Calculated properties

Compound  Symmetry  System  Functional  Remark  Result
H-covered Si0.5Ge0.5(001)-2×1, strained to the lattice of Si (−2.0%)  -  reaction H(g) + H* → H2(g) (abstraction by a radical) at a surface Si atom, 2.36 nm² cell  HSE06-D3(BJ)//r2SCAN+rVV10  not checked against measurements; one random arrangement of the alloy  reaction energy with both reactants and products at infinite separation -1.07 eV; reaction energy from separated reactants to adsorbed products, before desorption -1.12 eV; product desorption energy 0.05 eV
non-crystalline In–Ga–Zn oxide with [In]:[Ga]:[Zn] = 3:2:1  -  Ga atom (neighbours O at 1.84, 1.84 and 1.88 Å; H at 1.59 Å; nearest metal Ga at 3.00 Å; 1.59 Å from the defect) at an O vacancy holding two H (charge 0; as two H on metals; the missing O was bonded to 2 In, 1 Ga and 1 Zn; nearest metals Zn at 1.9 Å, Ga at 2.1 Å, In at 2.5 Å, In at 3.1 Å and In at 3.6 Å)  r2SCAN ΔSCF  not checked against measurements; a learned potential made the glass  core-electron binding energy shift ΔCEBE of Ga 2p from the Ga mean in the defect-free film -0.15 eV
AlCl3I adsorbate on Al3Ta(110), Al-terminated  -  -  r2SCAN+rVV10//rev-vdW-DF2  the same calculation in rev-vdW-DF2 missed its lab check; some starts fell apart, so it may be short-lived  formation energy relative to Al(s), HCl(g), HI(g) and H2(g) -6.33 eV
boron arsenide (BAs)  No. 216  laterally shifted antiphase boundary on (110), image separation of 31 Å  r²SCAN  not checked against measurements  calculated decrease in band gap 0.192 eV; valence band maximum relative to that of the perfect crystal 0.111 eV; E_CBM − E_CBM(perfect crystal) -0.082 eV
otherwise H-covered Si(001)-2×1  -  reaction SiH3Cl(g) → SiH3* + Cl* (dissociative adsorption) at neighbouring atoms of two dimers in one row (bare Si and bare Si), 2.36 nm² cell  transition-state theory on rev-vdW-DF2//r2SCAN+rVV10  r2SCAN+rVV10 missed its lab check on barriers  common logarithm of the rate constant in s⁻¹ for the adsorbed reactant to cross the barrier at 800 °C 11.5
bare β-Ga2O3(010)  -  ligand transfer O* + MoF6 → O-MoF5* + F*, which hands F to a top Ga atom (originally bonded to 3 O), 1.37 nm² cell  r2SCAN+rVV10  not checked against measurements; the surface is metastable, as it has a lower form  relative energy of the transition state, with the separated reactants as zero -2.48 eV; Eb,rev 0.23 eV
amorphous InGaZnO4 of low density (5.53 g/cm³)  -  Zn atom (neighbours O at 1.98, 2.03, 2.05 and 2.09 Å; H at 1.78 Å; nearest metal Zn at 2.85 Å; 1.78 Å from the defect) at interstitial H (charge 0; as H on metal; nearest metals Zn at 1.8 Å, In at 2.2 Å, In at 3.0 Å, Zn at 3.1 Å and Zn at 3.3 Å)  HSE06 on r2SCAN geometries  a learned potential made the glass; the structure isn't a minimum in HSE06; this form is never the stable one in HSE06  integrated s spin density within the atom's PAW sphere -0.009 electrons; l = 1 projected spin population in the atom's PAW augmentation sphere 0.000 electrons; on-site d spin population (PAW sphere) 0.043 electrons
amorphous Ta2O5 with 4.7 OH per 100 Å² of surface  -  reaction Ru(EtCp)(dmpd) → Ru(EtCp)* + dmpd* (Ru(EtCp)(dmpd) = (2,4-dimethylpentadienyl)(ethylcyclopentadienyl)ruthenium), lateral cell area: 1.27 nm²  r2SCAN+rVV10  this method missed its lab check on barriers; a lower path may exist; one patch of a glass that a learned potential made; the slab has a lower form  transition-state energy relative to the adsorbed state 2.88 eV; transition-state level, with the zero of energy at the separated reactants 1.41 eV
gaseous ZnMe(nPr)  -  -  PBE0-D3(BJ)  -  total dipole moment 0.26 D; highest occupied molecular orbital (HOMO) energy -6.80 eV; calculated ΔE_HOMO-LUMO 6.49 eV; zero-point vibrational correction 336.3 kJ/mol; S°_298 379 J/(mol K); strongest IR band position (harmonic) 3023 1/cm
non-crystalline In–Ga–Zn oxide with [In]:[Ga]:[Zn] = 1:3:6  -  O atom (bonded to 1 In, 1 Ga and 1 Zn at 1.82 to 2.03 Å), defect-free, melt-quenched sample 4  r2SCAN with semicore states  such values missed their lab check; a learned potential made the glass  C_Q (e²qQ/h) of ¹⁷O 6.23 MHz
gaseous SnH2(NH3)  -  name: amminedihydridotin  ωB97X-D3(BJ)  -  Sn partial atomic charge (Hirshfeld) 0.04 e; Hirshfeld charge per terminal H on the central Sn atom -0.16 e; net Hirshfeld charge on coordinated NH₃ 0.27 e
fluorinated rutile SnO2(110) surface with F coverage of 9.3 nm⁻²  -  reaction SnH2* + F* + SiH4(g) → SnH3* + SiH3F(g) at a top Sn atom (originally bonded to 5 O and 1 F), lateral cell area of 1.29 nm²  RPBE//r2SCAN+rVV10  not checked against measurements; a state may be metastable; sensitive to the slab's thickness  reaction energy of ligand uptake -0.16 eV
polar orthorhombic HfO2 (space group 29) with cation-site Sr at 3.12% and compensating O vacancies on 1.56% of the O sublattice  -  Hf31SrO63 SQS (one configuration), (111) film, in-plane strain +2% biaxial, single domain, long axis labelled 1, polarization axis labelled 3 with its sense taken from the fluorite parent  LDA  not checked against measurements  stiffness tensor element c11 347 GPa; stiffness tensor element c22 380 GPa; stiffness tensor element c33 378 GPa; stiffness tensor element c23 122 GPa; stiffness tensor element c13 107 GPa; stiffness tensor element c12 134 GPa
an adlayer of atomic H on Mo(111)  -  1.2 nm² cell  RPBE//rev-vdW-DF2  -  mean formation energy per adsorbate at 0.8 per nm², against H2(g) -0.47 eV; mean formation energy per adsorbate at 2.5 per nm², against H2(g) -0.49 eV; mean formation energy per adsorbate at 5.8 per nm², against H2(g) -0.51 eV; mean formation energy per adsorbate at 8.3 per nm², against H2(g) -0.46 eV; mean formation energy per adsorbate at 11.6 per nm², against H2(g) -0.41 eV; mean formation energy per adsorbate at 14.1 per nm², against H2(g) -0.38 eV
β-Si3N4(0001) with 6.0 NH2 and 6.0 NH per nm²  -  band of the antisymmetric N-H stretch of hydrogen-bonded NH2 bonded to Si (the lower in wavenumber of 2 such; 3 modes per cell) at the reacting site after the step N-MoF5* + N2H4 → N-MoF4(NHNH2)* + HF (earlier: MoF6 binds at N-H and loses F as HF; one surface proton had also moved), 1.5 nm² cell  GGA-PBEsol  such values missed their lab check in r2SCAN+rVV10; the product may have lower forms  intensity-weighted centroid of the harmonic frequencies 3447 1/cm
an isolated pair of neutral Zn and Ge atoms  -  lowest electronic state found, head-on collision, by centre-of-mass energy  scalar-relativistic PBE0  not checked against measurements  apsis of the collision at 1000 eV 0.569 Å; apsis of the collision at 3000 eV 0.3962 Å
clean Ru(0001) surface  -  reaction [C5H14NSi]* + RuCp2 → C5H5* + [C5H14NSi]Ru(C5H5)* (RuCp2 = bis(cyclopentadienyl)ruthenium) at a full inhibitor layer of (dimethylamino)trimethylsilane (bound by SiMe3(NMe2) → SiC5H14N* + ½ H2; 1.9 per nm²), 1.57 nm² surface unit cell, gas-phase pressure of 10 Pa  transition-state theory on rev-vdW-DF2//r2SCAN+rVV10  not checked against measurements; from a constrained structure, not a true saddle; with estimated vibrations  log k (base 10, k in s⁻¹) for the surface reaction from the adsorbed state at 250 °C -18.8
gaseous Rh(OMe)⁺  -  doublet, rearranged, cation of: methoxorhodium  ωB97X-D3(BJ)  -  Rh–O separation 2.019 Å
gaseous GeH(OMe)  -  name: hydrido(methoxo)germanium  ωB97X-D3(BJ)  -  Ge–H distance (center to ligand) 1.611 Å; Ge–O separation 1.772 Å; H–Ge–O valence angle 96 °
Rh  Fm-3m  Al-C pair (Al on Rh's site and interstitial C), 108-site supercell, 4.27 Å apart, sharing 1 host neighbour, C beside 6 Rh  r²SCAN  -  nearest C–Rh separation 2.00 Å
tricarbonyl(2,3-dimethylbutadiene)ruthenium adsorbed on hydroxylated monoclinic HfO2(-111), with 2.3 terminal OH and 2.3 bridging OH per nm²  -  adsorbed without dissociation, 0.76/nm²  r2SCAN+rVV10  -  shortest bond from adsorbate O to surface Hf 2.48 Å; largest Δr(Ru–C) upon adsorption -0.024 Å; largest Δr(C–O) upon adsorption 0.012 Å
neodymium-doped wurtzite AlN (4.17% of cation sites)  -  zero external stress, random alloy modelled by one Al46Nd2N48 SQS, no domain walls  LDA  not checked against measurements  piezoelectric modulus e33 1.67 C/m²; piezoelectric modulus e31 -0.65 C/m²; piezoelectric modulus e15 -0.42 C/m²; effective thin-film piezoelectric coefficient e31,f -1.20 C/m²
single Ta adatom on a free-standing h-BN monolayer containing a single N vacancy  -  -  HSE06+rVV10 on r2SCAN+rVV10 geometries  not checked against measurements; a trap on the path costs more to leave; from below, a trap on the path costs more to leave; leaving the opening costs more  through-layer migration barrier for an atom landing on the upper face, relative to its landing site 2.24 eV; permeation barrier through the sheet from the lower side, relative to the adsorption site where the atom lands 2.24 eV
BaPdSb2  No. 63  r²SCAN meta-GGA geometry, axes labelled b, c, a from longest to shortest  PBEsol + Boltzmann transport with a constant mean free path  not checked against measurements; without dispersion, so weakly bound layers or chains may lie too far apart  transverse Lorentz-force magnetoresistance Δρ/ρ (mean over three axes, B × MFP = 100 T nm) 3.5 %; transverse Lorentz-force magnetoresistance Δρ/ρ (mean over three axes, B × MFP = 1000 T nm) 65 %; longitudinal orbital magnetoresistance Δρ/ρ at Bℓ = 100 T nm, averaged over three axes 1.6 %; longitudinal orbital magnetoresistance Δρ/ρ at Bℓ = 1000 T nm, averaged over three axes 23 %
O2 adsorbate on Mo5Si3(110), Si-terminated  -  -  rev-vdW-DF2  some starts fell apart, so it may be short-lived  shortest O–Si bond length between adsorbate and surface 1.71 Å; d_O–O of the adsorbed species 1.52 Å
Ru_i in a-SiBCN:H (8% H)  -  q = -1, ensemble mean over amorphous models, lowest-energy site in each  r²SCAN  this method missed its lab check; the glass is a bond-switching model; the guest binds to a flaw of the glass in some cells  nearest-neighbor distance of Ru 2.05 Å
gas-phase reaction NbOI3 → NbOI2 + I  -  -  PBE0-D3(BJ)  not checked against measurements  DH_298 (bond dissociation enthalpy) 293.5 kJ/mol; ΔrS(298 K, 1 bar) 151 J/(mol K)
gas-phase reaction SiH2Br2 + NH3 → SiH2Br(NH2) + HBr  -  -  transition-state theory on PBE0-D3(BJ)  not checked against measurements; the saddle lies below the separated products; the barrier from the reactants' complex may be much higher  log10 of the pseudo-first-order rate constant in s⁻¹ at 100 Pa of co-reactant and 200 °C 0.6; log10 of the pseudo-first-order rate constant in s⁻¹ at 100 Pa of co-reactant and 300 °C 0.9; log10 of the pseudo-first-order rate constant in s⁻¹ at 100 Pa of co-reactant and 400 °C 1.1
Ir(111), with a quarter layer of O in fcc hollows (2×2)  -  N atom (bonded to 2 C and Zr; one of 2 alike) of intact adsorbed Zr(NMe2)4, coverage 0.98 per nm²  r2SCAN ΔSCF on r2SCAN+rVV10 geometries  not checked against measurements  N 1s core-electron binding energy shift ΔCEBE relative to N with 2 C and Zr as bonded neighbours in Zr(NMe2)4 vapour, after adding the work function of the surface without the adsorbate 0.20 eV; initial-state part of the N 1s shift (relative to N bonded to 2 C and Zr in gaseous Zr(NMe2)4, after adding the adsorbate-free surface's work function) 1.87 eV; final-state (screening) part of the N 1s shift (relative to N bonded to 2 C and Zr in gaseous Zr(NMe2)4, after adding the adsorbate-free surface's work function) -1.67 eV
amorphous Ga-Zn mixed oxide with a molar Ga-to-Zn ratio of 1:1  -  O atom (neighbours Ga at 1.90 Å (which has 4 O), Zn at 1.95 Å (3 O), Zn at 2.03 Å (4 O), Zn at 2.14 Å (4 O); 3.86 Å from the defect) at an O vacancy holding one H (charge 0; as H on metal; the missing O was bonded to 2 Ga and 1 Zn; nearest metals Ga at 1.6 Å, Ga at 1.9 Å, Zn at 2.5 Å, Zn at 3.0 Å and Zn at 3.3 Å)  LAK on r2SCAN geometries  a learned potential made the glass; this form is never the stable one in HSE06  integrated s spin density within the atom's PAW sphere 0.003 electrons; l = 1 projected spin population in the atom's PAW augmentation sphere 0.046 electrons
scandium trialuminide (Al3Sc)  No. 221  anti-phase boundary on the (111) plane, fault vector 1/2[1-10]  r²SCAN  this method missed its lab check  fault energy per unit area 603 mJ/m²
alpha-quartz silicon dioxide  No. 154  Ag replacing Si (AgSi), defect charge -2, electron spin 1/2, point symmetry ~C2  DD-PBE0 on HSE06 geometries  -  N↑ − N↓ summed over all Ag atoms 0.65 electrons; N↑ − N↓ summed over all O atoms 0.34 electrons; N↑ − N↓ summed over all Si atoms 0.01 electrons